DFT (r2SCAN) gives an H atom (no metal; nearest O at 2.88 and 2.93 Å; H at 0.767 Å) at an O vacancy holding two H (charge +1; as H2; the missing O was bonded to 1 In, 1 Ga and 1 Zn; nearest metals In at 2.1 Å, Zn at 2.4 Å, Zn at 2.9 Å, Ga at 3.0 Å and Ga at 3.2 Å) in a-InGaZnO4 (cooling rate 3 K/ps) (remark: not checked against measurements; a learned potential made the glass; it may ionize in a larger cell; this form is never the stable one in HSE06) an isotropic ¹H hyperfine coupling of -29.2 MHz, a principal ¹H hyperfine value (smallest in size) of -4.4 MHz, a principal ¹H hyperfine value (middle in size) of -41.3 MHz and a principal ¹H hyperfine value (largest in size) of -42.0 MHz.